Simulation summary

Within r2SCAN, H at the Σ9 (221)[1-10] symmetric tilt grain boundary in fcc Ir (most stable interstitial site, one solute atom per 0.89 nm²) (remark: this method missed its lab check) is found to have an energy of the segregated solute minus that of the solute on an interstitial site in bulk Ir of -0.88 eV. N at the coincidence interface of Ir(111) with Ti-terminated TiN(111) (one solute atom per 1.02 nm², matched at 16:13 surface cells, rotated by 13.9°, TiN strained by 0.8% and 0.8%) was studied in PBEsol (remark: not checked against measurements; an idealized interface, with no sites tried inside the TiN), where its segregation energy at the most stable site, relative to an interstitial site in bulk Ir (negative = favorable segregation) equals -2.81 eV.